Simulation summary

Calculations on Al2InLi3Te6 (I-4, no. 82) with DFT-r2SCAN (remark: without LO-TO splitting) yield a maximum zone-center phonon frequency (no LO-TO splitting) of 348 cm^-1. Calculations on AuCaF5 (P-1, no. 2) with RPA@r²SCAN (remark: doubtful: it includes the strain energy of another functional's geometry) yield an E_f of -2.30 eV/atom. With optB88-vdW, we obtain for SnTlAgCl5F (P1, no. 1) (remark: doubtful) an electron effective mass m* of 2.88 m0. Calculations on InCu2Au (P4/mmm, no. 123) with DFT-PBEsol yield a cell volume per atom of 15.1 Å3/atom.